DFT results

| Crystal | Space group | Case | Method | Remark | Result |
|---|---|---|---|---|---|
| intermediate in the aqueous cleavage of the B-O bond of B(OH)F-OSi(OH)3 (a cluster model of borosilicate glass) by HO2⁻ (keeping its O-O bond) | - | 3 further explicit waters, etchant at 1 mol/L, associative path; at this point: adduct | ωB97M-V/SMD//B3LYP-D4 | - | Wiberg bond index of the B–O bond to the leaving group 0.80; q_IAO(central B) 0.94 e; net atomic charge of the leaving O from IAO population analysis -0.91 e |
| F on O's site in a stack of amorphous HfO2 between Ru(0001) electrodes | - | in a-HfO2, 4.0 Å from the outermost atomic plane of the electrode at interface 1, coordinated by 3 Hf, 10.5×10¹³ cm⁻² | r2SCAN | one site in one model; the defect moves or rebonds away from this site; not checked against measurements | E_f(E_F,electrode) relative to molecular F2 and molecular O2 -0.57 eV |
| wurtzite GaN | P63mc | Ca on Ga's site next to Cd on Ga's site, charge +1, spin 3/2, about C1 symmetry, nucleus: Ga with 4 N at 1.91 to 1.94 Å, 5.45 Å from the atom with the most spin | r²SCAN on HSE06 geometries | a state with opposed spins is lower; the ground state is unsure | ⁶⁹Ga quadrupole coupling constant 8.66 MHz; Voronoi atomic spin population ρ -0.006 electrons |
| bare Ta(110) | - | ordered monolayer of the amine C18H39N (R-NH2 → RNH2*, R = octadecyl), 4.35 molecules per nm², 1 per cell | rev-vdW-DF2 | this kind of calculation missed its lab check | molecular layer thickness, taken as the vertical distance from the uncoated surface's top atom to the layer's top atom, H not counted 21.3 Å |
| aqueous cleavage of the Si-N bond of Si(SiH3)3-NHSiH3 (a cluster model of silicon-rich nitride) by HF with H3O⁺ | - | reactants plus 3 explicit H2O, preformed etchant complex conc. 1 M, associative mechanism | LC-ωPBE-D3(BJ)/SMD//B3LYP-D4 | this method missed its lab check; no saddle was found, so a constrained structure stands in for it | free energy of the second transition state (Si–N bond breaking) relative to the isolated reactants at 25 °C 10.6 kJ/mol |
| Ru(EtCp)2 adsorbed on hydroxylated monoclinic HfO2(001), with 7.6 bridging OH per nm² | - | molecular adsorption, coverage 0.95 nm⁻² | ωB97M-V//r²SCAN+rVV10 | not checked against measurements | binding energy to the surface (negative if bound) -1.20 eV |
| β-gallium oxide | - | Li_{i}–Zn_{Ga}, energetically preferred configuration in each charge state | DD-r²SCAN | not checked against measurements | lowest principal elastic dipole moment at charge 0 (positive sign: defect expands the lattice) 4.2 eV; middle principal value of the elastic dipole tensor P_ij at q = 0 (positive = expands the crystal) 8.7 eV; largest principal value of the elastic dipole tensor in charge state 0 (positive for lattice expansion) 15.9 eV |
| diamond-cubic Ge | Fd-3m | Mn on Ge's site, at the measured lattice, charge -2, spin 5/2, about Td symmetry, nucleus: Ge with 4 Ge at 2.44 to 2.45 Å, 8.0 Å from the atom with the most spin, mean of 12 alike | HSE06 | the isotropic part lacks core polarization | ⁷³Ge principal hyperfine coupling constant of smallest magnitude -0.58 MHz; ⁷³Ge hyperfine principal value A_2 (ordered by magnitude) -0.58 MHz; largest-magnitude principal value of the ⁷³Ge hyperfine tensor -0.66 MHz |
| amorphous Si3N4 terminated with 4.3 F atoms and 4.3 NH groups per nm² | - | etch step (*N)SiF3 + HF(g) + H2O(g) → *NH + H2O(g) + SiF4(g) (HF breaking the last Si-N back bond, with H2O as the proton's relay; once the site has reacted with 2 HF), surface Si with pre-reaction bonds to F of 1.57, 1.57 and 1.58 Å and to N of 1.68 Å, of which the 1.68 Å one breaks, lateral cell area 1.16 nm² | r²SCAN+rVV10 | not checked against measurements; its edge-sharing tetrahedra may be unusually reactive; one patch of a glass that a learned potential made; one site of one small amorphous model; the reference surface relaxed to a lower form; the surface is metastable, as it has a lower form | energy of the separated products relative to the separated reactants -0.42 eV; energy of the adsorbed products relative to the separated reactants -1.73 eV; combined desorption energy of the two volatile products 1.31 eV |
| monoclinic ZrO2 | P21/c | C on O's site next to Hf on Zr's site, charge -1, spin 1/2, on the O site with 4 Zr at a mean 2.21 Å, about C1 symmetry, nucleus: Zr with 6 O at 2.06 to 2.33 Å and 1 C at 2.19 Å, 2.19 Å from the atom with the most spin | HSE06 | this charge is never the stable one; the isotropic part is numerically unsure by about 3 MHz; the isotropic part lacks core polarization | ⁹¹Zr hyperfine interaction tensor eigenvalue closest to zero -27.6 MHz; intermediate-magnitude principal value of the ⁹¹Zr hyperfine tensor -30.4 MHz; ⁹¹Zr principal hyperfine coupling constant of largest magnitude -50.6 MHz |
| dititanium nitride | P42/mnm, no. 136 | Ar_{i} defect, at 1 bar Ar, assuming no compound formation | PBEsol on rescaled r²SCAN geometries | not checked against measurements | log10 of the argon solubility (atoms per host atom) at 100 °C -110.7; log10 of the argon solubility (atoms per host atom) at 400 °C -64.4; log10 of the argon solubility (atoms per host atom) at 800 °C -42.9 |
| dissociation of adsorbed CH3CH2OH into adsorbed CH3CH2O and H on Rh(111) at an EtCp precoverage of 1.9 nm⁻² | - | 1.57 nm² surface supercell | optB88-vdW//rev-vdW-DF2 | the same calculation in rev-vdW-DF2 missed its lab check on clean surfaces' barriers | barrier height from the adsorbed reactant to the transition state 0.65 eV; reverse E_a relative to isolated adsorbed products 0.76 eV |